Computed values

Formula & Case & Theory & Remark & Vacuum level at the polarization's positive face minus that at its negative face [eV] \\
\hline
unsupported (001) nanosheet comprising 6 cationic layers of orthorhombic Pca21-Hf0.5Zr0.5O2 & polarization along c, Hf and Zr on alternating planes, (1×2) surface cell of 53 Å² with 1 extra F⁻ on the positive side and 1 F on O sites on the negative side & LDA on r²SCAN+rVV10 geometries & not checked against measurements & 0.35 \\
(0001)-cut slab of B4 (wurtzite, P63mc) ZnO with 6 cationic layers and vacuum on both sides & 2×2 slab model with a 36 Å² cross section, Cl⁻/H⁺ added to the positive/negative side, 4 per side & LDA on r²SCAN+rVV10 geometries & not checked against measurements; some molecules are loosely bound and turn easily; sensitive to the arrangement of H & 3.06 \\
a free-standing (111) film of 5 cation layers cut from polar orthorhombic (Pca21) ZrO2 & polar axis c, with 4 × (O added as a peroxide) on each face per 46 Å² cell & r²SCAN on r²SCAN+rVV10 geometries & not checked against measurements & -1.09 \\